Calculated properties

With HISS, we obtain for the Al_{Hf}-H_{i} associate in m-HfO2 (spin state with total moment 1 μB for defect charge -1 and 0 μB for defect charge -2, metastable form of the defect at charge -2) (remark: one charge is never the lowest (negative U); a lower electronic state was found; depends on the cell's size; the host also self-traps holes; such values missed their lab check) a vertical PL energy, valence band hole captured by the defect at q = -2 of 5.61 eV.
Calculations on O_{C} in 4H-SiC (at a hexagonal (h) C lattice site, total spin moment 0 μB in the +2 charge state and 1 μB in the +1 charge state) with DD-r2SCAN (remark: such values missed their lab check) yield a vertical emission energy for radiative capture of an electron by the defect in charge state +2 of 0.75 eV, a vertical photoionization energy for electron emission from charge state +1 of 2.06 eV, a vertical PL energy, valence band hole captured by the defect at q = +1 of 1.44 eV and a Franck-Condon photoionization energy for hole release from charge +2 of 2.76 eV.